Simulation summary

DFT-r2SCAN run on Si segregated at the Σ3 (112)[1-10] symmetric tilt grain boundary in fcc Ir, solute on the Ir site 0.5 Å away from the interface plane, boundary area of 0.72 nm² per solute atom (remark: this method missed its lab check) finished: impurity segregation energy with respect to the substitutional position in bulk Ir (negative = attractive) = -0.39 eV